Calculated properties

[DFT-PBEsol] Zr2SO3 (Pmn21) (remark: doubtful: the cell and its end members may not have kept one structure): energy of mixing from ZrO2 and ZrS2 in the Pnma structure = 129.5 meV/atom